First-principles data

[LC-ωPBE] RbScPo2 [R-3m]: computed band gap = 5.5 eV